Computed values

Crystal & Symmetry & Theory & Remark & Result \\
\hline
Ag$_{3}$Pd$_{3}$Mg$_{2}$ & Pmmm, orthorhombic & r²SCAN & - & elastic constant (C44) 71.4 GPa; elastic constant (C55) 74.1 GPa; elastic constant (C66) 59.9 GPa \\
GaZnLa$_{2}$ & P4/mmm, tetragonal & r²SCAN & - & elastic constant (C11) 97.2 GPa; elastic constant (C12) 19.1 GPa; elastic constant (C13) 38.1 GPa; elastic constant (C33) 73.5 GPa; elastic constant (C44) 32.5 GPa; elastic constant (C66) 14.7 GPa \\
Al$_{3}$Ni$_{2}$La$_{2}$ & C2/m, monoclinic & r²SCAN & - & elastic constant (C11) 118 GPa; elastic constant (C12) 61.4 GPa; elastic constant (C13) 54.7 GPa; elastic constant (C22) 145 GPa; elastic constant (C23) 57.9 GPa; elastic constant (C33) 135 GPa \\
CaCrO$_{5}$As & C2/c, monoclinic & r2SCAN+U & elastically unstable & elastic constant (C44) 31.7 GPa; elastic constant (C55) 78.0 GPa; elastic constant (C66) 36.4 GPa; elastic constant (C15) 33.0 GPa; elastic constant (C25) 0.6 GPa; elastic constant (C35) -22.5 GPa \\
Ba2LaAl2As4 & C2/m & r2SCAN+rVV10 & - & elastic constant (C46) -1.8 GPa \\
Bi$_{3}$Sn$_{2}$Ca$_{2}$ & C2/m, monoclinic & r2SCAN+rVV10 & - & elastic constant (C44) 21.2 GPa; elastic constant (C55) 12.6 GPa; elastic constant (C66) 21.6 GPa; elastic constant (C15) 3.2 GPa; elastic constant (C25) -4.8 GPa; elastic constant (C35) 7.2 GPa \\
AuBaS$_{6}$ & P$\bar{1}$, triclinic & r2SCAN+rVV10 & - & elastic constant (C45) 2.8 GPa; elastic constant (C46) 0.6 GPa; elastic constant (C56) 2.5 GPa \\
CuCaBaS$_{3}$ & C2/m, monoclinic & r²SCAN & - & elastic constant (C46) 2.1 GPa \\